DFT results

Task: estimate the ωB97M-V/SMD//B3LYP-D4 with no outer waters result for TaO(H$_2$SiO$_4$)(OH)$_3$(H$_2$O)²⁻ (aq) (distorted octahedral, singlet, ligand bound by 1 O, protonated at O ×2; ligand, in any protonation state: silicate).
Answer: Ta–O(ligand) Wiberg bond index 0.71, Ta–oxo Wiberg bond index 1.59, lowest Ta–hydroxide bond order (Wiberg) 0.62, max. WBI(Ta–OH) 0.76 and Wiberg index of the tantalum–water bond 0.19